Simulation summary

Calculations on a surface O atom (bonded to H and 2 La, and to Hf of the adsorbate; 0.2 Å above the adsorbate-free surface's top heavy atom) beside the adsorbed product of the step O-Hf(NEtMe)3* + H2O → O-Hf(NEtMe)2(OH)* + HNEtMe (earlier: Hf(NEtMe)4 binds at O-H and loses NEtMe as HNEtMe) on hydroxylated hexagonal La2O3(0001), with 10.0 OH per nm² (coverage 0.83 per nm²) with r2SCAN ΔSCF on r2SCAN+rVV10 geometries (remark: its lab check passed, but had no case like this; one of several forms of this termination; the surface is metastable, as it has a lower form; the substrate's O line converged slowly; the product may have lower forms) yield an O 1s XPS shift due to initial-state effects, measured from the substrate's own peak of 1.69 eV.